Computed values

Q: What does a thermal average over PBEsol's bands (fitted to HSE06's) give for tetragonal Si3P4 (I-42m) (carriers: electrons)?
A: The electron conductivity mass m*_c from the HSE06 band structure is 0.593 m_0.